{"compound": "bare (110)-oriented molybdenum surface", "system": "ordered monolayer of the phosphonic acid C2H7O3P (R-PO(OH)2 → RPO3H* + ½ H2, R = ethyl), packing density 4.09 molecules/nm², 2 per supercell", "method": "optB88-vdW on rev-vdW-DF2 geometries", "remark": "not checked against measurements", "reaction energy per molecule (from the uncoated surface and the gas, negative if favourable) [eV]": -2.99}